Simulation summary

- SrLu2BeO5 (space group I4/mcm): r²SCAN energy of formation -3.5 eV/atom
- Rb3NaBe2F8 (space group P-3m1): PBE energy of formation -3.0 eV/atom
- WNiP2 (space group P6_3/mmc): PBE energy of formation -0.5 eV/atom
- TlMnSe2 (space group P63/mmc): r²SCAN energy of formation -0.7 eV/atom
- Lu4Pt3Ge2 (space group P-62m): PBE energy of formation -1.0 eV/atom
- CaYAlO4 (space group I4mm): HSE06 energy of formation -3.3 eV/atom
- Cu2ZnTcO6 (space group P-1): r²SCAN+rVV10 energy of formation -1.2 eV/atom
- NaAuSe (space group Fddd): r²SCAN+rVV10 energy of formation -0.7 eV/atom
- ZnNi2O4 (space group Imma): r²SCAN+U energy of formation -1.2 eV/atom
- WSb2O6 (space group P21/c): PBE energy of formation -1.6 eV/atom
- Li3Sb (space group Fm-3m): HSE06 energy of formation -0.7 eV/atom
- Ca2FeCoB2 (space group P-4m2): r²SCAN+rVV10 energy of formation -0.2 eV/atom
- FeF3·2H2O (space group C2/m): r²SCAN+U+rVV10 energy of formation -1.7 eV/atom
- IrAsS (space group Pca2_1): PBE energy of formation -0.6 eV/atom
- VB2 (space group P6_3/mmc): PBE energy of formation -0.6 eV/atom; vs expt.: VB2 (hexagonal, P6/mmm): formation enthalpy -203.9 kJ/mol, or -0.7044 eV/atom
- TaNbTe (space group P4/nmm): r²SCAN+rVV10 energy of formation -0.3 eV/atom